a single Au adatom on Ag(111) under 3% of biaxial tension was studied in RPBE (remark: the same calculation in r2SCAN+rVV10 missed its lab check on metal adatoms), where its adsorption energy relative to the free atom (negative = bound) equals -2.226 eV.
Mo substituting for Si at the (113) twin boundary in C54 TiSi2 (2.79 solute atoms per nm², with a the shortest axis and c the longest) was studied in r2SCAN + Landauer transport (remark: this method missed its lab check on pure metals' clean boundaries; may not be converged), where its change in specific resistance relative to the clean grain boundary equals 0.13 fΩ m², its Sharvin-corrected specific resistance equals 1.80 fΩ m², its 1 − T̄ (T̄ = mean electron transmission probability) equals 51.9 % and its ballistic Landauer conductance per unit area equals 0.2888 ×10¹⁵ S/m².
An O atom (bonded to 2 Ga and 1 Zn; 2.90 Å from the defect) at an O vacancy (charge +2; the missing O was bonded to 2 Ga and 1 Zn; nearest metals Ga at 2.1 Å, Zn at 2.1 Å, Ga at 2.5 Å, Zn at 2.8 Å and Ga at 3.1 Å) in amorphous gallium zinc oxide with an atomic Ga:Zn ratio of 2:1 was studied in r2SCAN meta-GGA (remark: such values missed their lab check; a learned potential made the glass; includes a lasting rearrangement of the glass), where its C_Q(¹⁷O) equals 4.18 MHz and its quadrupolar asymmetry equals 0.48.
Within HSE06 on r2SCAN geometries, an In atom (bonded to 5 O; 2.94 Å from the defect) at interstitial H (charge -1; as a hydroxyl; nearest metals Zn at 2.4 Å, Zn at 2.5 Å, Zn at 2.7 Å, Zn at 2.8 Å and Zn at 2.8 Å) in amorphous indium zinc oxide with an atomic In:Zn ratio of 1:5 (remark: such values missed their lab check, which had only other elements; a learned potential made the glass; it may ionize in a larger cell; metals trap two of the electrons, and in HSE06 such forms are almost never as stable as charge +1; the sign means little, as η is near 1) is found to have a C_Q(¹¹⁵In) of -250 MHz.
Within r2SCAN+rVV10 on rev-vdW-DF2 geometries, an ordered monolayer of the phosphonic acid C8H19O3P (R-PO(OH)2 → RPO3H* + ½ H2, R = octyl) on clean (100) facet of ZrN (areal density 3.82 nm⁻², 2-molecule supercell) (remark: this kind of calculation missed its lab check; such changes were mostly too negative) is found to have an overlayer-induced change in work function ΔW of 0.39 eV.
An O atom (bonded to 2 Ga and 1 Zn at 1.83 to 2.06 Å) in amorphous Ga-Zn oxide (Ga:Zn = 5:1) (defect-free, quenched sample 6) was studied in r2SCAN meta-GGA (remark: such values missed their lab check; a learned potential made the glass), where its C_Q(¹⁷O) equals -3.81 MHz and its quadrupolar asymmetry equals 0.17.
Ta_Al in alpha-aluminum(III) oxide (R-3c) (spin magnetic moments of 1 and 0 μB in charge states -3 and -4, respectively, metastable in charge state -3) was studied in HSE06 hybrid DFT (remark: one charge is never the lowest (negative U); an unsure charge correction; such values missed their lab check), where its Franck–Condon energy E_FC in final charge state -3, from the ground-state geometry of initial charge state -4 equals 1.18 eV, its Huang–Rhys factor S for relaxation in charge state -3 from the geometry of charge state -4 equals 22, its ħω_eff, charge state q = -3, along the -3/-4 configuration coordinate equals 42 meV, its Franck–Condon energy E_FC in final charge state -4, from the ground-state geometry of initial charge state -3 equals 1.18 eV, its Huang–Rhys factor S for relaxation in charge state -4 from the geometry of charge state -3 equals 22 and its ħω_eff, charge state q = -4, along the -3/-4 configuration coordinate equals 42 meV.
The F_i-B_Ga associate in wurtzite gallium mononitride (charge 0, C1 but nearly Cs symmetry, local vibrational mode: the highest of 7, shared by the defect's B and F) was studied in r2SCAN meta-GGA, where its Δω_harm (¹¹B→¹⁰B at defect B) equals 36.3 1/cm.